r2SCAN+U run on CaLa2CrO6 in P-1 finished: bulk over shear modulus = 3.20, longitudinal sound speed = 5.90 km/s, transverse sound speed = 2.77 km/s, mean sound speed = 3.12 km/s, Debye temperature = 394 K, minimum lattice thermal conductivity = 1.1 W/(m K)
r²SCAN run on cubic Zr-Mn-Ru-Rh compound ZrMnRuRh in F-43m, cubic finished: site moments (Zr) = -0.11 μB, site moments (Mn) = 3.94 μB, site moments (Ru) = 0.39 μB, site moments (Rh) = 0.37 μB